Calculated properties

substitutional F at the Cu site 3.5 Å below the Al-terminated θ-CuAl₂(001) surface, optimized geometry has F off its nominal site | rev-vdW-DF2 (remark: this method missed its lab check on pure metals) | ΔE for host + HF(g) → host with F replacing one Cu + ½ H₂(g) + Cu(s) 0.71 eV
wurtzite GaN with Sr on 25% of the cation sites and Sn on 25% of the cation sites, stress-free, one quasi-random Ga24Sr12Sn12N48 cell, uniform polarization reversal through the layered hexagonal structure | DFT-r2SCAN (remark: not checked against measurements; a structure has almost no gap, so the k-mesh may be too coarse; an electronic state is unsure) | polarization switching barrier 280.9 meV per formula unit | energy of the switched state referenced to the as-built state, dopants staying on the same sites -5.6 meV per formula unit
α-cristobalite SiO2(101) with 4.9 Si-H per nm², etch step (*O)3SiH + HF(g) + NH3(g) → (*O)3SiF + H2(g) + NH3(g) (HF replacing H, with NH3 as the proton's relay), cell area 1.63 nm² | RPBE//r²SCAN+rVV10 (remark: not checked against measurements) | combined adsorption energy E_ads of both molecules in the pre-reaction complex (negative if favourable) -0.33 eV | energy of the separated products relative to the separated reactants -1.24 eV | ΔE_rxn from isolated reactants to adsorbed products (before desorption) -1.13 eV | energy required to desorb both gaseous products -0.10 eV
hexagonal lanthanum(III) oxide [No. 164], Al(La), charge -1, spin 1/2, about Cs symmetry, nucleus: O with 4 La at 2.32 to 2.43 Å, 2.43 Å from the atom with the most spin, mean of 2 alike | r²SCAN on HSE06 geometries (remark: the cell is far too small for this state) | e²qQ/h for ¹⁷O 0.88 MHz | site spin magnetisation (Voronoi-cell integration) 0.070 electrons
N dangling bond (backed by three Ga) with added H near the interface of Al2O3 on GaN(0001), 1.2 Å from the Al₂O₃/N-face GaN(0001̄) interface (interface 2), on the GaN side | DFT-r2SCAN (remark: one site in one model; a lower structure may be missing; not checked against measurements) | reaction energy ΔE of passivation by atom exchange with H₂ molecules, for a Fermi level in the middle of the GaN band gap (ΔE < 0 if exothermic) -1.99 eV
Cu [Fm-3m], V on Cu's site at the extrinsic stacking fault on (111) | RPBE on r²SCAN geometries (remark: not checked against measurements) | ΔE_seg (site adjacent to the fault plane, nearest position, negative = segregation favored) 0.002 eV | E_seg at the most stable site near the fault, negative for binding -0.003 eV
gas-phase dissociation Ge(OH)(hfac) → Ge(hfac) + OH, hfac: hexafluoroacetylacetonato | ωB97M-V//ωB97X-D3(BJ) (remark: not checked against measurements) | D_0 3.80 eV
wurtzite Al0.75Sc0.25N with Mg on 4.17% of the cation sites and Zr on 4.17% of the cation sites, stress-free, one quasi-random Al32Sc12Zr2Mg2N48 cell | DFT-HSE06 (remark: this method missed its lab check) | calculated VBM–CBM gap (counting any defect levels) 4.22 eV